First-principles data

* monoclinic BeTlCl₃ [C2/m], (110)-oriented surface, 13.6 Å film: r2SCAN+rVV10 CBM depth below vacuum 2.53 eV
* tetragonal Zr₅Cu₂Al [I4/mmm], (100)-oriented surface, 8.6 Å film: HSEsol computed bandgap 0.00 eV
* trigonal Ti₃Si₅C₈ [P3m1], P atom occupying a Si lattice site (P_Si) (site 1 of 5), 20% P: rSCAN (remark: doubtful) net spin magnetic moment per cell 0.214 μB, highest spin magnetic moment among all atomic sites 0.103 μB
* PtS2 [Pbca], sheet, 1 layer: rev-vdW-DF2 CBM depth below vacuum 3.95 eV
* corundum-type dititanium trioxide, Cr atom occupying a Ti lattice site (Cr_Ti), 12.5% Cr: r2SCAN+rVV10 spin polarization P close to the Fermi level -1.77 %, net spin magnetic moment per cell 2.033 μB, highest spin magnetic moment among all atomic sites 2.441 μB
* La4AuAg2In [R-3m]: optPBE-vdW electronic density of states near the Fermi level (within about 0.4 eV) 0.993 states/eV per atom
* monoclinic Hf₂RuSi₂ [C2/m], neutral Hf monovacancy (V_Hf) (15-fold site), 30-atom cell, from the pure elements: r2SCAN+SOC (remark: doubtful: it includes the strain energy of another functional's geometry) formation energy 4.11 eV
* TiS2 [I4/m], neutral S vacancy (site 2 of 2), 36-atom cell, S-rich: SevenNet-0+D3(BJ) (machine-learned potential) formation energy 1.93 eV